{"compound": "Ag2Sc2S3Se", "space_group": "C2", "system": "-1% biaxial strain in the (001) plane", "method": "DFT-HSE06", "calculated band gap E_g [eV]": 2.67}
{"compound": "Z-phase TaCrN", "space_group": "#129", "method": "LDA (VWN)", "calculated band gap E_g [eV]": 0.00}